Within r2SCAN, F solute at the Σ5(210)[001] STGB in fcc Ir (1 solute atom per 0.83 nm²) (remark: not checked against measurements; a lower, rearranged form isn't counted; the fracture surfaces are metastable) is found to have a segregation energy to the free surface, referenced to a substitutional solute in bulk Ir, without solute migration to another surface site after cleavage (negative favours segregation) of -3.89 eV.